According to PET-OMat-S (machine-learned potential), La₂AlLuO₆ in Pm, No. 6 (+1% uniaxial strain along [001]) has an energy relative to the unstrained cell of -0.076 meV/atom and a uniaxial stress, positive in tension of 0.111 GPa.
According to BEEF-vdW, W2Mo2S5Te3 in P3m1 (-0.8% uniaxial strain along [11-20]) has an energy relative to the unstrained cell of 0.779 meV/atom and a uniaxial stress, positive in tension of -1.345 GPa.
According to GFN1-xTB (tight binding), RhPd8 in I4/mmm (+2.25% biaxial strain in the (001) plane, other dimensions held) has an energy relative to the unstrained cell of 15.45 meV/atom and a mean in-plane stress, positive in tension of 6.051 GPa.
At the MEAM (force field) level, L12 FePd₃ (-0.8% uniaxial strain along [110]) shows an energy relative to the unstrained cell of 0.414 meV/atom and a uniaxial stress, positive in tension of -1.185 GPa.
At the EAM (force field) level, Pt2CuAl in P2/m (-1% uniaxial strain along [001]) (remark: doubtful: it relaxed to a cell whose proportions differ from the given one's by over 8%) shows an energy relative to the unstrained cell of 0.795 meV/atom and a uniaxial stress, positive in tension of -1.777 GPa.
At the GGA-PBEsol level, CaIn₂SiO₆ in Cc, No. 9 (-3.6% biaxial strain in the (001) plane) shows an energy relative to the unstrained cell of 17.81 meV/atom and a mean in-plane stress, positive in tension of -6.161 GPa.
According to PET-OMat-S (machine-learned potential), cubic In₂Ge₂O₇ (+2.4% uniaxial strain along [110], other dimensions held) has an energy relative to the unstrained cell of 5.328 meV/atom and a uniaxial stress, positive in tension of 6.201 GPa.
According to PET-OMat-S (machine-learned potential), L21 MnNi₂Sb (+2% uniaxial strain along [001], other dimensions held) has an energy relative to the unstrained cell of 2.214 meV/atom and a uniaxial stress, positive in tension of 2.517 GPa.
At the rev-vdW-DF2 level, Hf₂PtSe₃Te₃ in Cm, No. 8 (+0.8% uniaxial strain along [100]) shows an energy relative to the unstrained cell of 0.119 meV/atom and a uniaxial stress, positive in tension of 0.215 GPa.
According to Stillinger-Weber (force field), ZnSe in P6₃mc, No. 186 (-0.8% uniaxial strain along [11-20]) has an energy relative to the unstrained cell of 0.327 meV/atom and a uniaxial stress, positive in tension of -0.544 GPa.
At the MACE-MPA-0 (machine-learned potential) level, alpha-MoB (-3% uniaxial strain along [001]) shows an energy relative to the unstrained cell of 11.87 meV/atom and a uniaxial stress, positive in tension of -12.43 GPa.
At the GGA-PBEsol level, RbLiMoO4 in P31c (-0.5% biaxial strain in the (0001) plane) shows an energy relative to the unstrained cell of 0.246 meV/atom and a mean in-plane stress, positive in tension of -0.227 GPa.
At the vdW-DF-C09 level, 2H-CuAlO2 in P63/mmc (+1.6% uniaxial strain along [11-20]) shows an energy relative to the unstrained cell of 2.180 meV/atom and a uniaxial stress, positive in tension of 4.339 GPa.
According to SevenNet-l3i5 (machine-learned potential), NaInO₂ in R3̄m, No. 166 (-2.4% uniaxial strain along [1-100]) has an energy relative to the unstrained cell of 3.938 meV/atom and a uniaxial stress, positive in tension of -4.054 GPa.
At the GGA-PBEsol level, chalcopyrite CuGaSe₂ in I4̄2d, No. 122 (+1.2% shear strain between [110] and [001]) shows an energy relative to the unstrained cell of 0.399 meV/atom and a shear stress of 0.493 GPa.
At the rigid-ion Morse (force field) level, antiferrodistortive SrTiO₃ (-2% biaxial strain in the (001) plane) (remark: doubtful) shows an energy relative to the unstrained cell of 8.252 meV/atom and a mean in-plane stress, positive in tension of -5.652 GPa.
According to r²SCAN, chalcopyrite CdSnAs2 in I-42d (+2% uniaxial strain along [100], other dimensions held) has an energy relative to the unstrained cell of 2.472 meV/atom and a uniaxial stress, positive in tension of 1.523 GPa.
At the PET-MAD-S 1.6 (machine-learned potential) level, Sc₄In₃N₇ in I4/mmm, No. 139 (+0.5% biaxial strain in the (001) plane) shows an energy relative to the unstrained cell of 0.628 meV/atom and a mean in-plane stress, positive in tension of 1.673 GPa.
At the Tersoff (force field) level, orthorhombic tridymite (SiO₂) in C222₁, No. 20 (-2% uniaxial strain along [100]) shows an energy relative to the unstrained cell of 1.362 meV/atom and a uniaxial stress, positive in tension of -1.397 GPa.
At the r²SCAN level, rhombohedral KNbO₃ in R3m, No. 160 (-4.5% biaxial strain in the (11-20) plane) shows an energy relative to the unstrained cell of 51.76 meV/atom and a mean in-plane stress, positive in tension of -16.22 GPa.
At the GGA-PBEsol level, YGe₂TaO₈ in I4̄m2, No. 119 (+4.5% uniaxial strain along [001], other dimensions held) shows an energy relative to the unstrained cell of 30.79 meV/atom and a uniaxial stress, positive in tension of 17.71 GPa.
According to GGA-PBEsol, MnPt₃Ni₄ in P4/mmm, No. 123 (-1% biaxial strain in the (001) plane) (remark: not the ground state) has an energy relative to the unstrained cell of 1.866 meV/atom and a mean in-plane stress, positive in tension of -2.446 GPa.
At the PBEsol+D3(BJ) level, Mg2HgZnS4 in Cm (+3% biaxial strain in the (010) plane, other dimensions held) shows an energy relative to the unstrained cell of 18.09 meV/atom and a mean in-plane stress, positive in tension of 4.190 GPa.
At the PET-OMat-S (machine-learned potential) level, ZrRuMnAl in F4̄3m, No. 216 (+0.8% uniaxial strain along [001]) shows an energy relative to the unstrained cell of 0.345 meV/atom and a uniaxial stress, positive in tension of 0.966 GPa.
According to PET-OMAD-S+D3(BJ) (machine-learned potential), TeSe₃O₈ in Pm, No. 6 (+1% uniaxial strain along [010]) has an energy relative to the unstrained cell of 0.535 meV/atom and a uniaxial stress, positive in tension of 1.231 GPa.
According to TPSS, hcp Mg in P6₃/mmc, No. 194 (+3% biaxial strain in the (0001) plane) (remark: doubtful: the k-mesh, or the interpolation on it, may be too coarse) has an energy relative to the unstrained cell of 9.443 meV/atom and a mean in-plane stress, positive in tension of 2.345 GPa.
According to r²SCAN, CaTiGe₂O₇ in C2, No. 5 (-0.5% biaxial strain in the (001) plane) has an energy relative to the unstrained cell of 0.463 meV/atom and a mean in-plane stress, positive in tension of -0.946 GPa.
At the r²SCAN level, Ag₂GeS₃ in Cc, No. 9 (+3% biaxial strain in the (001) plane, other dimensions held) shows an energy relative to the unstrained cell of 14.29 meV/atom and a mean in-plane stress, positive in tension of 3.294 GPa.
According to MACE-MPA-0+D3(BJ) (machine-learned potential), KAlTe₂ in P4₂/m, No. 84 (+1.5% biaxial strain in the (001) plane) has an energy relative to the unstrained cell of 1.077 meV/atom and a mean in-plane stress, positive in tension of 0.251 GPa.
At the r²SCAN level, SrB₂PbO₆ in R3̄, No. 148 (+1.5% biaxial strain in the (0001) plane) shows an energy relative to the unstrained cell of 3.230 meV/atom and a mean in-plane stress, positive in tension of 2.849 GPa.
According to GGA-PBEsol, Ir3Te4 in R-3m (+1.6% biaxial strain in the (11-20) plane, other dimensions held) (remark: doubtful: two programs disagree under PBEsol) has an energy relative to the unstrained cell of 5.216 meV/atom.
At the MACE-MPA-0 (machine-learned potential) level, Sr₃Cr₂O₈ in R3̄m, No. 166 (-0.75% uniaxial strain along [0001]) shows an energy relative to the unstrained cell of 0.307 meV/atom and a uniaxial stress, positive in tension of -0.911 GPa.